Calculated properties

## antiperovskite Fe3RhN [Pm-3m]
HSEsol results
largest single-site spin moment (m_max): 3.117 Bohr magnetons

## Ba3O9TaZr2 [P4/mmm]
PBE results
density: 6.863 g/cm3
average nearest-neighbor distance: 2.257 Å
lattice constant a: 4.197 Å
c lattice constant: 12.63 Å
mean distance d_avg of the 6 nearest atoms from the Zr site: 2.114 Å